DFT results

| crystal | symmetry | theory | calculated band gap [eV] |
|---|---|---|---|
| CsK<sub>2</sub>LiGe<sub>3</sub>Si | Pnma | r2SCAN | 1.70 |